First-principles data

[Pd(HSO4)(H2O)3]+ in water, square planar, singlet, ligand bound by 1 sulfuryl O, protonated at sulfuryl O; ligand, in any protonation state: sulfate; B3LYP-D4/C-PCM with no outer waters; Pd–O bond length to the sulfuryl donor: 2.022 Å; shortest Pd–O(water) distance: 2.037 Å; longest Pd–OH2 bond length: 2.050 Å